| Crystal | Case | Method | V-O distance [Å] | V-C distance (center to ligand) [Å] | C-V-C angle [degrees] | C-V-O angle [degrees] |
|---|---|---|---|---|---|---|
| gaseous V(O)Me2⁻ | triplet, anion of: dimethyloxovanadium | ωB97X-D3(BJ) | 1.620 | 2.158 | 117 | 121 |